[LAK] ZrPt2CoSi4 (Pm, #6): density of states within about 0.2 eV of the Fermi energy = 0.307 states/eV per atom
[GGA-PBEsol] CeRu2Si2 (I4/mmm, #139), -0.5% (001) biaxial strain (remark: doubtful): density of states within about 0.2 eV of the Fermi energy = 1.131 states/eV per atom
[GGA-PBEsol] HfNbC2 (R-3m, #166), in the TaNbC2 lattice: density of states within about 0.2 eV of the Fermi energy = 0.267 states/eV per atom
[GGA-PBEsol] ScCrH2 (Pmmm, #47): density of states within about 0.2 eV of the Fermi energy = 0.427 states/eV per atom, Fermi velocity averaged over the Fermi surface = 3.239 10⁵ m/s, spin polarisation in the vicinity of the Fermi level = -13.15 %
[LAK] tetragonal WSi2 (I4/mmm), -2.4% uniaxial strain along [110]: density of states within about 0.2 eV of the Fermi energy = 0.067 states/eV per atom
[GGA-PBEsol] Li2PbPAs (P4mm, #99): density of states within about 0.2 eV of the Fermi energy = 0.396 states/eV per atom
[GGA-PBEsol] TaWS3Se, two-dimensional crystal, in-plane uniaxial ε = +2%, ⊥ shortest lattice translation, other dimensions kept constant: density of states within about 0.2 eV of the Fermi energy = 0.468 states/eV per atom, elastic strain energy = 4.372 meV per atom, uniaxial stress (tension positive) = 2.413 N/m
[GGA-PBEsol] Ni2Ge (P63/mmc, #194): density of states within about 0.2 eV of the Fermi energy = 0.601 states/eV per atom
[GGA-PBE] Ti2CuAl (P4/mmm, #123), +1% (001) biaxial strain: density of states within about 0.2 eV of the Fermi energy = 1.008 states/eV per atom
[GGA-PBE] Heusler Co2MnSi (Fm-3m), on the lattice of Co2MnGa: density of states within about 0.2 eV of the Fermi energy = 0.314 states/eV per atom, Fermi velocity averaged over the Fermi surface = 5.040 10⁵ m/s, spin polarisation in the vicinity of the Fermi level = 99.88 %, largest single-site spin moment (m_max) = 2.916 μ_B; vs experiment: unstrained Co2MnSi (Heusler, Fm-3m): ordered moment 3.57 μB (for Mn)
[PBE+D3(BJ)] AlSbP2Br2 (P2/m, #10), under an applied pressure of 3 GPa: density of states within about 0.2 eV of the Fermi energy = 0.224 states/eV per atom
[GGA-PBE] RhBi (P63/mmc, #194), in the PtBi lattice: density of states within about 0.2 eV of the Fermi energy = 0.897 states/eV per atom, Fermi velocity averaged over the Fermi surface = 5.217 10⁵ m/s, isotropically averaged Drude plasma energy = 5.618 eV, ħω_p,ab = 5.817 eV, ωp ∥ c = 5.197 eV, ρ0λ averaged over transport directions = 9.172 10⁻¹⁶ Ω m²
[vdW-DF2] NbSnO4 (Cmmm), at 3 GPa: density of states within about 0.2 eV of the Fermi energy = 0.299 states/eV per atom
[rVV10] RuCoNiSi6 (I4mm, #107), under an applied pressure of 3 GPa: density of states within about 0.2 eV of the Fermi energy = 0.376 states/eV per atom
[r2SCAN meta-GGA] Mn2FePtNi4 (Pmm2, #25): density of states within about 0.2 eV of the Fermi energy = 0.590 states/eV per atom, spin polarisation in the vicinity of the Fermi level = -38.43 %, largest single-site spin moment (m_max) = 3.641 μ_B
[GGA-PBE] La2Sb (I4/mmm, #139): density of states within about 0.2 eV of the Fermi energy = 1.310 states/eV per atom
[GGA-PBE] Ti2Co3Al3 (P-4m2, #115): density of states within about 0.2 eV of the Fermi energy = 0.995 states/eV per atom
[GGA-PBE] SnAs2S2Te2 (I-4m2, #119), in the SnSb2S2Te2 lattice: density of states within about 0.2 eV of the Fermi energy = 0.629 states/eV per atom
[r2SCAN meta-GGA] CoSi (Fm-3m, #225): density of states within about 0.2 eV of the Fermi energy = 0.669 states/eV per atom, Fermi velocity averaged over the Fermi surface = 4.938 10⁵ m/s, total energy with respect to the P213 structure = 794.1 meV per atom
[r2SCAN meta-GGA] Mg3Sb2As2P2 (Cmm2, #35), +1% [010] uniaxial strain: density of states within about 0.2 eV of the Fermi energy = 0.224 states/eV per atom, elastic strain energy = 0.238 meV per atom, applied uniaxial stress (σ > 0 for tension) = 0.351 GPa
[GGA-PBEsol] Pd (Fm-3m, #225): density of states within about 0.2 eV of the Fermi energy = 2.121 states/eV per atom, Fermi velocity averaged over the Fermi surface = 2.954 10⁵ m/s, G_Hill = 53.47 GPa, Young's modulus E in the Hill approximation = 147.5 GPa, C11 = 244.5 GPa, C12 = 182.9 GPa; vs experiment: shear modulus 43 GPa (polycrystal), Young's modulus 112 GPa, C11 224 GPa (fcc), C12 173 GPa (single crystal, 298 K)
[DFT-LDA] Sn2Si3 (Imm2, #44), +0.5% (100) biaxial strain: density of states within about 0.2 eV of the Fermi energy = 0.051 states/eV per atom, elastic strain energy = 0.674 meV per atom, average of the two in-plane principal stresses (tension taken as positive) = 0.719 GPa
[PBE+D3] In2GaAlSe6 (R3, #146) (remark: doubtful): density of states within about 0.2 eV of the Fermi energy = 0.018 states/eV per atom
[r2SCAN meta-GGA] WNbS2Te2, two-dimensional crystal: density of states within about 0.2 eV of the Fermi energy = 0.539 states/eV per atom